Computed values

cubic La5Ru3Al2(211) [No. 199], La-terminated, with LaAl beneath / r2SCAN / work function: 2.83 eV
Th2NiB10 [Pbam], (010) surface, ending in 2 B over Th / r2SCAN / work function: 3.13 eV
hexagonal YPdIn(11-21) [No. 189], terminated by 2 Pd, with 2 Y beneath / r2SCAN / work function: 3.58 eV
hexagonal Ir6Sn5B2(11-20) [No. 189], terminated by a half layer of Sn, with Sn2B2 beneath / r2SCAN / work function: 4.63 eV
orthorhombic Ca4PtZn3(001) [No. 25], Ca-terminated, with Zn beneath / r2SCAN / work function: 2.76 eV
monoclinic Hf6C5(131) [No. 12], Hf6C5-terminated, with Hf6C5 beneath / r2SCAN / work function: 3.54 eV
tetragonal LaTi2Ir2(101) [No. 139], Ti-terminated, with Ir beneath / r2SCAN / work function: 3.45 eV
bcc Ta(100), Ta-terminated, with Ta beneath / r2SCAN / work function: 3.77 eV; vs measured: work function = 4.1 eV (single crystal, (100) face, recommended from several methods)
SrCuP [P63/mmc], (10-11) surface, ending in Cu over P / r2SCAN / work function: 3.86 eV
tetragonal Zr5Te4(100) [No. 87], Te-terminated, with Zr beneath / r2SCAN / work function: 3.46 eV
D023 HfAl3(101), terminated by a half layer of Al, with Al, Al, Al and Hf beneath / r2SCAN / work function: 4.35 eV
hexagonal HfMn6Sn6(0001) [No. 191], terminated by a half layer of Sn, with Sn beneath / r2SCAN / work function: 4.60 eV